DFT results

Formula	Space group	System	Theory	Remark	Result
Si (elemental silicon)	-	interstitial Pt (Pt_i), neutral, defect concentration 1 × 10²⁰ cm⁻³	r²SCAN + T-matrix and Boltzmann transport	this method missed its lab check; rough, as an atom is too loosely held to be harmonic	300 K lattice thermal conductivity with phonon MFPs boundary-limited to 20 nm 12.5 W/m-K; 300 K lattice thermal conductivity with phonon MFPs boundary-limited to 100 nm 22.6 W/m-K; 300 K lattice thermal conductivity with phonon MFPs boundary-limited to 1000 nm 31.7 W/m-K
InSb (indium(III) antimonide)	-	Na at the In position (NaIn)	r²SCAN+rVV10	this charge state isn't settled	Bader charge of the Na atom in charge state 0 0.81 e; Bader charge of the Na atom in charge state -2 0.81 e
amorphous InGaZnO4 (cooled at 270 K/ps)	-	Ga atom (neighbours O at 1.81, 1.90, 1.93, 1.97 and 2.12 Å; nearest metal Ga at 2.86 Å), defect-free, quenched sample 5	r²SCAN ΔSCF	not checked against measurements; a learned potential made the glass	Ga 2p chemical shift in binding energy, referenced to the average of all Ga sites in the defect-free film -0.35 eV
paired Y_Hf and V_O at the 180° DW on (010) in o-HfO2 (Pca2_1)	-	wall without tetragonal-mode reversal or polar-layer shift, moving with O kept inside its metal tetrahedron, one q = +1 complex per 53 Å² of wall, located at (0, 0, 0) and (-0.25, -0.25, -0.25) in the non-polar parent cell, 3-fold O site	HSE06 on r²SCAN+rVV10 geometries	not checked against measurements	energy barrier for moving the defect-free domain wall over the same wall area 0.254 eV
dissociative electron capture by gaseous CH3CF3 to give CH3CF2 + F⁻	-	parent molecule: 1,1,1-trifluoroethane	CCSD(T)//ωB97X-D3(BJ)	not checked against measurements	thermochemical onset at 0 K 2.10 eV
rhombohedral lanthanum aluminum oxide	No. 167	Si at the Al position (SiAl), lowest-energy structure taken separately for each charge	DD-r²SCAN	rough, as the host's stress is far from linear; not checked against measurements	lowest eigenvalue of the elastic dipole tensor in charge state +1, with the Fermi level at the VBM (positive for lattice expansion) -6.2 eV; elastic dipole P_mid (intermediate eigenvalue, positive for outward expansion of the crystal), charge +1, E_F = VBM -6.2 eV; P_1 in the +1 charge state for E_F = E_v (elastic dipole principal values ordered P_1 ≥ P_2 ≥ P_3, positive for dilatation of the crystal) -5.3 eV
4H-carborundum	-	N–P defect pair (NC–PC), 4H polytype, charge 0, Cs symmetry, local vibrational mode: the only one, in a phonon gap	HSE06 at r²SCAN's lattice	its lab check passed, but had no case like this	harmonic wavenumber for a supercell of 96 lattice sites with single-k-point sampling 702 cm⁻¹
gas-phase reaction e + Rh(N2) → Rh⁺ + N2 + 2e	-	-	B2GP-PLYP-D3(BJ)//ωB97X-D3(BJ)	not checked against measurements; an atom's spin-orbit lowering may be too small	thermochemical onset at 0 K 8.38 eV
monoclinic hafnium dioxide	-	H–O defect pair (H_i–O_i), charge 0, spin 1/2, about C1 symmetry, nucleus: Hf with 7 O at 2.04 to 2.24 Å, 4.32 Å from the atom with the most spin	r²SCAN on HSE06 geometries	this charge is never the stable one	Voronoi spin population of the atom 0.003 electrons
bare Ru(0001) versus amorphous HfO2 with 6.7 OH per nm²	-	initial uptake of bis(ethylcyclopentadienyl)ruthenium after the inhibitor 3-hexyne (100 Pa; a full layer wherever it stays), precursor at 10 Pa	transition-state theory on r²SCAN+rVV10 (no better than guessing on published processes)	this method missed its lab check on sticking probabilities; first steps on ideal surfaces, not a film's selectivity; one patch of a glass that a learned potential made; this approach missed its lab check on selectivity; uptake on Ru(0001) is rough	log10 of the uptake rate ratio of Ru(0001) to HfO2 at 250 °C -1.6; log10 of the uptake rate ratio of Ru(0001) to HfO2 at 350 °C -1.3
B-doped Σ7 (321)[-111] symmetric tilt grain boundary in fcc Rh	-	minimum-energy interstitial configuration, one solute per 0.81 nm²	DFT-r2SCAN	this method missed its lab check	ΔE_seg from a bulk Rh interstitial site (negative = attractive) -1.07 eV
SiHOC(CH3)(CHC(CH3)(O)) adsorbed on Ru(10-11)	-	-	RPBE//rev-vdW-DF2	the same calculation in rev-vdW-DF2 missed its lab check; some starts fell apart, so it may be short-lived	E_f (vs. CH4(g), H2O(g), SiH4(g), H2(g)) 4.63 eV
cluster of 5 Mg atoms on the clean (100) surface of distorted cubic TaN	-	lowest-energy geometry found, no chemical reaction with the support	r²SCAN+rVV10	this method missed its lab check; a larger cell may hold a lower, longer shape; the program warned about an electronic state; the slab's magnetism may be an artefact; a soft, vacancy-free slab, unlike the real crystal	energy cost of splitting off one atom as an isolated adatom 0.58 eV
dissociative electron capture by gaseous CoI(CO) to give Co(CO) + I⁻	-	-	PBE0-D3(BJ)//ωB97X-D3(BJ)	not checked against measurements	thermochemical onset at 0 K 0.63 eV
gas-phase ion-pair process e⁻ + ZrCl(OH) → ZrCl⁺ + OH⁻ + e⁻	-	-	ωB97M-V//ωB97X-D3(BJ)	not checked against measurements; a ground state's spin is unsure	thermochemical onset at 0 K 10.49 eV
clean copper (111) surface	-	reaction IiPr → C9H15N2* + H* (by C-H scission; IiPr = 1,3-diisopropylimidazol-2-ylidene), 1.48 nm² surface unit cell	optB88-vdW//r²SCAN+rVV10	r2SCAN+rVV10 missed its lab check on barriers	transition-state energy relative to the adsorbed state 1.57 eV; transition-state energy relative to the separated reactants -0.54 eV